{"formula": "an O vacancy near the interface of Al2O3 on As-terminated GaAs(001)", "case": "2.2 Å into the amorphous Al2O3 from interface 1, the upper As-terminated (001) face of GaAs against Al2O3, at a site bonded to 4 Al", "xc": "HISS", "remark": "one site in one model; a nearby site is lower; a lower state of another sort isn't counted; includes a wider rearrangement of the stack; not converged with the cell's size; a lower structure may be missing; the same calculation in HSE06 missed its lab check", "effective correlation energy U (charge +1) [eV]": 0.06}
{"formula": "near-interface V_O, SiO2 on Si-strained Si0.75Ge0.25(110)", "case": "3.4 Å into the amorphous SiO2 from interface 2, at a site bonded to 2 Si", "xc": "r2SCAN", "remark": "one site in one model; the carrier is trapped on other atoms nearby; its rebonding leaves an atom further out short of a bond; the same calculation in HSE06 missed its lab check", "effective correlation energy U (charge +1) [eV]": -1.21}
{"formula": "oxygen interstitial defect in amorphous In-Ga-Zn oxide of metal composition In:Ga:Zn = 5:1:6", "case": "mean over sites", "xc": "HSE06 (relaxed in HSE06)", "remark": "a learned potential made the glass; not checked against measurements, and a related check on crystals missed", "effective correlation energy U [eV]": -0.96}
{"formula": "oxygen interstitial defect in amorphous In-Ga-Zn oxide of metal composition In:Ga:Zn = 2:1:2", "case": "at a site where it rests at charge 0 as a peroxide ion, with O bonded to Zn at 2.10 Å, In at 2.20 Å, In at 2.23 Å, and O bonded to In at 2.30 Å, In at 2.41 Å, In at 2.44 Å", "xc": "r2SCAN", "remark": "a learned potential made the glass; not checked against measurements, and a related check on crystals missed; a single hole may be bound too weakly; one site in one model", "effective correlation energy U [eV]": -0.26}
{"formula": "near-interfacial V_Ge center in a HfO2-on-Ge(001) stack", "case": "0.5 Å into the Ge from interface 1, the upper (001) face of Ge against HfO2, at a site bonded to 2 Ge + 2 O", "xc": "TASK", "remark": "one site in one model; includes a wider rearrangement of the stack; not converged with the cell's size; the same calculation in HSE06 missed its lab check", "effective correlation energy U (charge -1) [eV]": 0.83, "effective correlation energy U (charge -2) [eV]": -0.86, "effective correlation energy U (charge -3) [eV]": 0.21}
{"formula": "near-interface V_C at SiO2/4H-SiC(1-100)", "case": "0.2 Å into the 4H-SiC from interface 2, at a site bonded to 1 O + 3 Si", "xc": "r2SCAN", "remark": "one site in one model; the defect moves or rebonds away from this site; includes a wider rearrangement of the stack; the same calculation in HSE06 missed its lab check", "effective correlation energy U (charge +1) [eV]": -0.01, "effective correlation energy U (charge 0) [eV]": 3.70, "effective correlation energy U (charge -1) [eV]": -0.34}
{"formula": "an N vacancy near the interface of SiO2 on the polar faces of GaN", "case": "0.7 Å into the GaN from interface 2, the N face, (000-1), of GaN against SiO2, at a site bonded to 3 Ga + 1 Si", "xc": "TASK", "remark": "one site in one model; the defect moves or rebonds away from this site; includes a wider rearrangement of the stack; the same calculation in HSE06 missed its lab check", "effective correlation energy U (charge +2) [eV]": -2.02}
{"formula": "oxygen interstitial defect in amorphous In-Ga-Zn oxide of metal composition In:Ga:Zn = 1:2:1", "case": "at a site where it rests at charge 0 as a peroxide ion, with O bonded to Ga at 1.93 Å, Zn at 1.99 Å, and O bonded to Ga at 1.84 Å", "xc": "HSE06", "remark": "a learned potential made the glass; not checked against measurements, and a related check on crystals missed; a single hole may be bound too weakly; one site in one model", "effective correlation energy U [eV]": -0.71}
{"formula": "interstitial O in amorphous In-Ga oxide (In:Ga = 2:1)", "case": "at a site where it rests at charge 0 as a peroxide ion, with O bonded to Ga at 2.14 Å, In at 2.24 Å, In at 2.44 Å, and O bonded to Ga at 2.05 Å, In at 2.23 Å, In at 2.40 Å, In at 2.63 Å", "xc": "HISS", "remark": "a learned potential made the glass; not checked against measurements, and a related check on crystals missed; a single hole may be bound too weakly; one site in one model; a lower form of another sort isn't counted", "effective correlation energy U [eV]": -0.55}
{"formula": "Cu interstitial near the SiO2/Si3N4 interface", "case": "0.5 Å into the amorphous SiO2 from interface 2, bonded to 2 N + 2 O at charge +2, bonded to 1 N + 1 O + 2 Si at charge -1", "xc": "HSE06", "remark": "one site in one model; its depth differs with its charge; this method missed its lab check", "effective correlation energy U (charge +1) [eV]": 3.68}
{"formula": "S vacancy near the a-HfO2/monolayer-MoS2 interface", "case": "1.5 Å into the monolayer MoS2 from interface 1, at a site bonded to 3 Mo", "xc": "HISS", "remark": "one site in one model; a nearby site is lower; a lower state of another sort isn't counted; a broken-symmetry spin state; the same calculation in HSE06 missed its lab check", "effective correlation energy U (charge 0) [eV]": 0.97, "effective correlation energy U (charge -1) [eV]": 0.73}
{"formula": "interstitial H near the interface of pseudomorphic Si on Si0.75Ge0.25(001)", "case": "6.8 Å into the Si from interface 1, bonded to 2 Si at charge +1, bonded to 1 Si at charge -1", "xc": "r2SCAN", "remark": "one site in one model; its depth differs with its charge; the same calculation in HSE06 missed its lab check", "effective correlation energy U (charge 0) [eV]": -0.07}
{"formula": "oxygen interstitial close to the amorphous HfO2/amorphous In3GaZn2O8 interface", "case": "0.5 Å into the amorphous In3GaZn2O8 from interface 2, bonded to 1 Hf + 1 O + 2 Zn at charge 0, bonded to 2 Hf + 1 Zn at charge -2", "xc": "TASK", "remark": "one site in one model; includes a wider rearrangement of the stack; the defect moves or rebonds away from this site; the same calculation in HSE06 missed its lab check", "effective correlation energy U (charge -1) [eV]": -0.82}
{"formula": "As vacancy near the interface of In0.5Al0.5As strained in-plane to the In0.5Ga0.5As(001) lattice", "case": "6.6 Å into the In0.5Ga0.5As from interface 1, at a site bonded to 2 Ga + 2 In", "xc": "r2SCAN", "remark": "one site in one model; not converged with the cell's size; the same calculation in HSE06 missed its lab check", "effective correlation energy U (charge 0) [eV]": -0.05, "effective correlation energy U (charge -1) [eV]": 0.42}
{"formula": "oxygen interstitial close to the amorphous HfO2/amorphous InGa3Zn2O8 interface", "case": "2.5 Å into the amorphous HfO2 from interface 1, bonded to 2 Hf + 1 O at charge +2, bonded to 3 Hf + 1 Zn at charge -2", "xc": "HSE06", "remark": "one site in one model; the defect moves or rebonds away from this site; this method missed its lab check", "effective correlation energy U (charge 0) [eV]": 1.73}
{"formula": "interstitial H near the interface of Si3N4 on Si(111)", "case": "0.1 Å into the amorphous Si3N4 from interface 2, bonded to 1 N at charge +1, bonded to 1 Si at charge -1", "xc": "HSE06", "remark": "one site in one model; this method missed its lab check", "effective correlation energy U (charge 0) [eV]": 0.05}
{"formula": "near-interface O interstitial in the m-HfO2(001)/a-SiO2 stack", "case": "6.3 Å into the monoclinic HfO2 from interface 1, bonded to 3 Hf + 1 O at charge +2, bonded to 3 Hf at charge -2", "xc": "HISS", "remark": "one site in one model; the defect moves or rebonds away from this site; its depth differs with its charge; the same calculation in HSE06 missed its lab check", "effective correlation energy U (charge -1) [eV]": -0.75}
{"formula": "O vacancy close to the GaN(0001)/Al2SiO5 interface", "case": "3.7 Å into the amorphous Al2SiO5 from interface 2, the N face, (000-1), of GaN against Al2SiO5, at a site bonded to 1 Al + 1 Si", "xc": "HISS", "remark": "one site in one model; includes a wider rearrangement of the stack; not converged with the cell's size; a lower structure may be missing; the same calculation in HSE06 missed its lab check", "effective correlation energy U (charge +1) [eV]": -0.65}
{"formula": "In vacancy near the interface of In0.5Ga0.5As strained in-plane to the InP(001) lattice", "case": "5.1 Å into the In0.5Ga0.5As from interface 1, at a site bonded to 4 As", "xc": "HSE06", "remark": "one site in one model; the defect moves or rebonds away from this site; this method missed its lab check", "effective correlation energy U (charge -1) [eV]": 0.03}
{"formula": "interstitial H near the interface of amorphous La2O3 on amorphous SiO2", "case": "1.6 Å into the amorphous La2O3 from interface 2, bonded to 1 La + 1 O at charge +1, bonded to 3 La at charge -1", "xc": "r2SCAN", "remark": "one site in one model; the H stays a proton, with its electrons on the stack's own atoms; the same calculation in HSE06 missed its lab check", "effective correlation energy U (charge 0) [eV]": -2.62}
{"formula": "O2 interstitial in amorphous In-Ga oxide with a cation ratio of In:Ga = 1:5", "case": "at a site beside a void where it rests at charge 0 as a triplet O2 molecule, with O bonded to In at 2.55 Å, and O bonded to no metal", "xc": "r2SCAN", "remark": "a learned potential made the glass; not checked against measurements, and a related check on crystals missed; one site in one model; includes a lasting rearrangement of the glass", "effective correlation energy U [eV]": 0.50}
{"formula": "interstitial C near the interface of Al2O3 on 4H-SiC(0001)", "case": "0.6 Å into the amorphous Al2O3 from interface 2, the C face, (000-1), of 4H-SiC against Al2O3, bonded to 1 C + 1 O at charge +2, bonded to 1 Al + 1 C + 1 O at charge -4", "xc": "HSE06", "remark": "one site in one model; includes a wider rearrangement of the stack; this method missed its lab check", "effective correlation energy U (charge +1) [eV]": -2.38, "effective correlation energy U (charge 0) [eV]": 4.59}
{"formula": "interstitial O in amorphous In2O3", "case": "at a site where it rests at charge 0 as a peroxide ion, with O bonded to In at 2.17 Å, In at 2.46 Å, In at 2.46 Å, and O bonded to In at 2.12 Å, In at 2.22 Å", "xc": "r2SCAN", "remark": "a learned potential made the glass; not checked against measurements, and a related check on crystals missed; a single hole may be bound too weakly; one site in one model; may include the glass's own relaxation; includes a lasting rearrangement of the glass", "effective correlation energy U [eV]": -0.09}
{"formula": "a P vacancy near the interface of HfO2 on In-terminated InP(001)", "case": "4.9 Å into the InP from interface 2, the lower cation-terminated (001) face of InP against HfO2, at a site bonded to 4 In", "xc": "TASK", "remark": "one site in one model; the same calculation in HSE06 missed its lab check", "effective correlation energy U (charge 0) [eV]": -0.32, "effective correlation energy U (charge -1) [eV]": 1.18}